Formula, Symmetry, Functional, Result
2H-CuGaO2, P63/mmc, DFT-r2SCAN, optical dielectric constant 5.47; ionic dielectric constant 4.35; real part of the refractive index 2.34; birefringence 0.308; sub-gap reflectivity R 0.161; high-frequency polarizability α_∞ 6.22 Å³ per formula unit
MgPSeS2, "C2/m, #12", r2SCAN and r2SCAN+rVV10, optical dielectric constant 5.13; ionic dielectric constant 2.61; real part of the refractive index 2.26; birefringence 0.401; sub-gap reflectivity R 0.150; high-frequency polarizability α_∞ 15.3 Å³ per formula unit
BaV3O8, P21/m, DFT-HSE06, optical dielectric constant 4.19; real part of the refractive index 2.05; birefringence 0.099; sub-gap reflectivity R 0.118; high-frequency polarizability α_∞ 19.9 Å³ per formula unit
MgZnPdF6, "P-31c, #163", DFT-HSE06, optical dielectric constant 2.45; real part of the refractive index 1.56; birefringence 0.008; sub-gap reflectivity R 0.048; high-frequency polarizability α_∞ 8.38 Å³ per formula unit
CuNbN2, "R-3m, #166", DFT-HSE06, optical dielectric constant 11.9; real part of the refractive index 3.45; birefringence 0.556; sub-gap reflectivity R 0.303; high-frequency polarizability α_∞ 9.28 Å³ per formula unit
Na2Pd3O4, "Immm, #71", DFT-r2SCAN, optical dielectric constant 7.84; ionic dielectric constant 3.34; real part of the refractive index 2.80; birefringence 1.044; sub-gap reflectivity R 0.224; high-frequency polarizability α_∞ 18.2 Å³ per formula unit
Y6FeSi2S14, "P3, #143", r2SCAN and HSE06, optical dielectric constant 6.35; ionic dielectric constant 9.70; real part of the refractive index 2.52; birefringence 0.002; sub-gap reflectivity R 0.186; high-frequency polarizability α_∞ 72.8 Å³ per formula unit
CH2HgN5, "P2_1/c, #14", r2SCAN and r2SCAN+rVV10, optical dielectric constant 3.48; ionic dielectric constant 2.85; real part of the refractive index 1.86; birefringence 0.415; sub-gap reflectivity R 0.091; high-frequency polarizability α_∞ 11.4 Å³ per formula unit
Sm3CuSiS7, "P6_3, #173", DFT-r2SCAN, optical dielectric constant 6.85; ionic dielectric constant 7.85; real part of the refractive index 2.62; birefringence 0.069; sub-gap reflectivity R 0.200; high-frequency polarizability α_∞ 39.7 Å³ per formula unit
strontium hydride iodide, "P4/nmm, #129", r2SCAN and r2SCAN+rVV10, optical dielectric constant 4.04; ionic dielectric constant 4.06; real part of the refractive index 2.01; birefringence 0.000; sub-gap reflectivity R 0.113; high-frequency polarizability α_∞ 9.33 Å³ per formula unit
zinc nitride fluoride, "Pna2_1, #33", DFT-HSE06, optical dielectric constant 3.08; real part of the refractive index 1.76; birefringence 0.049; sub-gap reflectivity R 0.075; high-frequency polarizability α_∞ 6.33 Å³ per formula unit
Cr2Ti4O11, P-1, r2SCAN+U and HSE06, optical dielectric constant 5.68; ionic dielectric constant 42.5; real part of the refractive index 2.38; birefringence 0.166; sub-gap reflectivity R 0.167; high-frequency polarizability α_∞ 25.5 Å³ per formula unit